DFT results

PBEsol predicts that Sr$_{2}$Li$_{2}$CTe [Pmn2$_{1}$] (ε_[100] = -0.8%, uniaxial) has an energy relative to the unstrained cell of 0.339 meV/atom and a uniaxial stress, positive in tension of -0.550 GPa.

PBE predicts that KNbH3 [Pm-3m] (+2% biaxial strain in the (111) plane, other dimensions held) has an energy relative to the unstrained cell of 4.191 meV/atom and a mean in-plane stress, positive in tension of 2.799 GPa.

Tersoff (force field) predicts that ordered Si$_{0.5}$Ge$_{0.5}$ [P2$_{1}$/m] ((001) biaxial strain, ε = +1.2%) has an energy relative to the unstrained cell of 3.531 meV/atom and a mean in-plane stress, positive in tension of 2.181 GPa.

PET-OMat-S (machine-learned potential) predicts that Ge3Si3N8 [P-6] (+3% uniaxial strain along [1-100], other dimensions held) has an energy relative to the unstrained cell of 10.48 meV/atom and a uniaxial stress, positive in tension of 9.617 GPa.

r2SCAN predicts that GST [Cm] ((100) biaxial strain, ε = +1.2%) has an energy relative to the unstrained cell of 2.327 meV/atom and a mean in-plane stress, positive in tension of 0.968 GPa.

r2SCAN predicts that Mg2SSe [P-4m2] (+2.4% biaxial strain in the (001) plane) has an energy relative to the unstrained cell of 4.050 meV/atom and a mean in-plane stress, positive in tension of 1.087 GPa.

MACE-MPA-0 (machine-learned potential) predicts that InGaNAs [P3m1] (+2.4% uniaxial strain along [11-20], other dimensions held) has an energy relative to the unstrained cell of 3.626 meV/atom and a uniaxial stress, positive in tension of 2.399 GPa.

PBE gives MnP-type NiSi [Pnma] (+6.75% shear strain between [100] and [001]) an energy relative to the unstrained cell of 22.75 meV/atom and a shear stress of 8.748 GPa.

TPSS predicts that ordered W$_{0.5}$Mo$_{0.5}$O$_{3}$ [Fm$\bar{3}$m] (ε_[111] = +1%, uniaxial) has an energy relative to the unstrained cell of 0.784 meV/atom and a uniaxial stress, positive in tension of 1.814 GPa.

SevenNet-0 (machine-learned potential) gives PdTh [Pnma] ((001) biaxial strain, ε = +1%) an energy relative to the unstrained cell of 0.586 meV/atom and a mean in-plane stress, positive in tension of 0.210 GPa.

MACE-MPA-0 (machine-learned potential) gives WMoAl10 [P312] (+1% uniaxial strain along [11-20]) an energy relative to the unstrained cell of 0.902 meV/atom and a uniaxial stress, positive in tension of 1.912 GPa.

LDA predicts that Hf$_{2}$CaO$_{5}$ [Cmcm] (+1.5% biaxial strain in (001), no Poisson relaxation) has an energy relative to the unstrained cell of 7.346 meV/atom and a mean in-plane stress, positive in tension of 5.824 GPa.